DFT results

* InMg$_{2}$NaSeS$_{3}$ (#8): PET-OMAD-S (machine-learned potential) bulk modulus 44 GPa
* Zr2Ni2Sn (Cmmm): MACE-MPA-0 (machine-learned potential) bulk modulus 112 GPa
* ZnRb$_{2}$O$_{2}$ (#139): PBEsol bulk modulus 29 GPa
* Ni$_{2}$PtTa (#139): MACE-MPA-0 (machine-learned potential) bulk modulus 238 GPa
* AuNb$_{2}$Ti$_{3}$ (#123): PET-MAD-S 1.6 (machine-learned potential) bulk modulus 126 GPa
* Y4AsP2Te (Cmmm): HSE06 bulk modulus 83 GPa
* Bi$_{3}$Cd$_{4}$Cs (#123): HSE06 bulk modulus 20 GPa
* HfCaSb$_{2}$ (#160): AM05 bulk modulus 60 GPa
* AlMo$_{2}$Ti (#216): EAM (force field) bulk modulus 137 GPa
* BiTl$_{3}$Te$_{4}$ (#139): PET-OMat-S (machine-learned potential) bulk modulus 29 GPa
* SnLa$_{2}$PbO$_{6}$ (#146): PBEsol bulk modulus 96 GPa
* ordered PbGe$_{0.25}$Sn$_{0.75}$ (#3): LDA bulk modulus 41 GPa
* Hg$_{3}$S$_{2}$Se (#71): PBEsol bulk modulus 78 GPa
* Y2InS (R-3m): PET-OMat-S (machine-learned potential) bulk modulus 65 GPa
* Ti3Co6NiPt2 (C2/m): MACE-MPA-0 (machine-learned potential) bulk modulus 213 GPa
* MgRuCuSn (F-43m): PBEsol bulk modulus 135 GPa
* MgHgZn2Te3Se (Cm): PBEsol bulk modulus 46 GPa
* BiCa$_{2}$K$_{2}$As (#99): PBEsol bulk modulus 20 GPa
* Fe$_{7}$Mn (#225): SevenNet-l3i5 (machine-learned potential) bulk modulus 113 GPa
* ZrHfC (#156): GAM bulk modulus 137 GPa
* NiZnO$_{2}$ (#47): rigid-ion Morse (force field) bulk modulus 192 GPa
* MoCo2 (Fd-3m): PBEsol bulk modulus 271 GPa
* V$_{2}$InLuO$_{8}$ (#82): PBEsol bulk modulus 161 GPa
* half-Heusler NiLuSb, external pressure of 8 GPa: PET-OMAD-S (machine-learned potential) bulk modulus 139 GPa
* NbTi$_{2}$Ge$_{3}$ (#187): PBEsol bulk modulus 143 GPa
* Nb2Mo3 (C2/m): PET-OMat-S (machine-learned potential) bulk modulus 220 GPa
* SnAlTa$_{6}$ (#200): MACE-MPA-0 (machine-learned potential) bulk modulus 181 GPa
* TaNb7Pt4 (I4mm): PBEsol bulk modulus 218 GPa
* ordered AgCd$_{0.5}$Zn$_{1.5}$AlS$_{4}$ (#1): PBEsol bulk modulus 73 GPa
* CdTaTi$_{2}$ (#225): PBEsol bulk modulus 136 GPa
* Ag2CdSiS2Se2 (Fmm2): PBEsol bulk modulus 63 GPa
* ordered Ta$_{0.5}$Nb$_{2.5}$V$_{2}$ (#38): PET-MAD-S 1.6 (machine-learned potential) bulk modulus 139 GPa